InGaZnO4 with an amorphous structure, O atom (neighbours Ga at 1.91 Å (which has 5 O), Zn at 1.91 Å (4 O), Ga at 1.92 Å (4 O); 3.11 Å from the defect) at an O vacancy (charge +1; the missing O was bonded to 1 In, 1 Ga and 2 Zn; nearest metals Zn at 1.6 Å, Ga at 1.9 Å, Zn at 2.3 Å, In at 3.0 Å and Ga at 3.2 Å) by DFT (r2SCAN) (remark: not checked against measurements; a learned potential made the glass; the structure isn't a minimum in HSE06; this form is never the stable one in HSE06) -> ¹⁷O Fermi contact term -65.0 MHz, smallest-magnitude principal value of the ¹⁷O hyperfine tensor -47.0 MHz, intermediate-magnitude principal value of the ¹⁷O hyperfine tensor -48.0 MHz, ¹⁷O HFC tensor principal value of greatest magnitude -100 MHz